| Compound | Space group | Case | Method | Remark | Density of states within about 0.2 eV of the Fermi energy [states/eV per atom] |
|---|---|---|---|---|---|
| AgAl4 | I4/mmm, No. 139 | (101) surface plane, 5.7 Å film | r2SCAN meta-GGA | doubtful | 0.255 |